At the GGA-PBEsol level, Zn2Li [No. 191] shows a density of 5.314 g/cm³, a mean distance to the nearest neighbour of 2.550 Å, a lattice constant a of 4.342 Å, a lattice constant c of 2.635 Å and a mean distance from the Zn site to its 11 nearest neighbours of 2.708 Å.
According to GGA-PBEsol, Sc3BN4 [No. 6] has a density of 3.506 g/cm³, a mean distance to the nearest neighbour of 1.832 Å, a lattice constant a of 4.549 Å, a lattice constant b of 3.629 Å, a lattice constant c of 11.57 Å and a β of the conventional cell of 91.51 °.
According to GGA-PBEsol, AlCuCaLi [No. 216] has a density of 3.212 g/cm³, a mean distance to the nearest neighbour of 2.848 Å, a lattice constant a of 6.577 Å and a mean distance from the Cu site to its 8 nearest neighbours of 2.848 Å.
At the GGA-PBEsol level, Mg2Tl3As3 [P4mm] shows a density of 8.035 g/cm³, a mean distance to the nearest neighbour of 2.898 Å, a lattice constant a of 5.074 Å, a lattice constant c of 7.116 Å and a mean distance from the Tl site to its 12 nearest neighbours of 3.332 Å.